Ni6InSb [P-6m2] | DFT (r2SCAN) | ΔEf: -0.1 eV/atom
Zr2WRh [P4/mmm] | rSCAN | ΔEf: -0.4 eV/atom
In4Al2AsP5 [P3m1] | DFT (r2SCAN) | ΔEf: -0.5 eV/atom
ZnIn2SnN4 [I-42m] | hybrid DFT (HSE06) | ΔEf: 0.1 eV/atom
VTaMoRu [P4mm] | DFT-PBEsol | ΔEf: -0.3 eV/atom
ordered Al0.4Sc0.6N [C2/m] | r2SCAN+rVV10 (remark: doubtful: it includes the strain energy of another functional's geometry) | ΔEf: -1.9 eV/atom
BaRhGa3 [I4mm] | optB88-vdW (remark: doubtful: it includes the strain energy of another functional's geometry) | ΔEf: -0.5 eV/atom
InIBr2 [Cm] | rVV10 | ΔEf: -1.0 eV/atom
Ba2SiS4 [P21/m] | MS1 | ΔEf: -1.8 eV/atom
ordered Sr0.5Ca0.5Sn2Se3 [C2/m] | PET-OMAD-S (machine-learned potential) | ΔEf: -1.0 eV/atom
InBNAs [R3m] | DFT-PBEsol | ΔEf: 0.2 eV/atom
Mg3MoN4 [Pmn21] | DFT-PBEsol | ΔEf: -0.9 eV/atom
ordered GaAs0.8Sb0.2 [I-4m2] | AM05 | ΔEf: -0.3 eV/atom
NbRuSi [P-6m2] | hybrid DFT (HSE06) | ΔEf: -0.7 eV/atom
ordered In0.8Al0.2As0.8Sb0.2 [R3m] | r2SCAN+D4 | ΔEf: -0.4 eV/atom
ordered PbS0.375Se0.5Te0.125 [R3m] | DFT (r2SCAN) | ΔEf: -0.7 eV/atom